First-principles data

rev-vdW-DF2 gives an ordered monolayer of the phosphonic acid C6H2F5O3P (R-PO(OH)2 → RPO3H* + H*, R = pentafluorophenyl, H* on a surface anion) on bare AlN(10-10) (2.59 molecules per nm², 2 per cell) (remark: this kind of calculation missed its lab check; such tilts were far too large; protons moved, so the layer isn't quite the equation's product) a tail tilt ⟨θ⟩ from the surface normal of 38.5 °.
rev-vdW-DF2 gives an ordered monolayer of the sulfonic acid C12H26O3S (R-SO3H → RSO3* + H*, R = dodecyl, H* on a surface anion) on uncoated RuO2(110) substrate (5.1 molecules per square nanometre, with 2 in the computational cell) (remark: this kind of calculation missed its lab check; r2SCAN+rVV10's magnetism here may be an artefact; such tilts were far too large; not every molecule is bonded to the surface; protons moved, so the layer isn't quite the equation's product; without spin, though the layer may be magnetic) a tail tilt ⟨θ⟩ from the surface normal of 23.5 °.
rev-vdW-DF2 gives an ordered monolayer of the carboxylic acid C19H38O2 (R-COOH → RCOO* + ½ H2, R = octadecyl) on bare RuAl(110) (3.19 molecules per nm², 2 per cell) (remark: this kind of calculation missed its lab check; r2SCAN+rVV10's magnetism here may be an artefact; such tilts were far too large) a tail tilt ⟨θ⟩ from the surface normal of 57 °.